Within r²SCAN, Ti₂Nb₃Sn₂ in No. 12 is found to have a volume per atom of 18.6 Å³/atom.